{"compound": "orthorhombic AuInGeS3", "space_group": "Cmcm, No. 63", "system": "electron transport", "method": "HSE06 + spin-orbit coupling", "S (900 K, doping 1e+18 cm⁻³) [μV K⁻¹]": -579, "S (900 K, doping 1e+19 cm⁻³) [μV K⁻¹]": -384, "S (900 K, doping 1e+20 cm⁻³) [μV K⁻¹]": -210, "S (900 K, doping 1e+21 cm⁻³) [μV K⁻¹]": -106}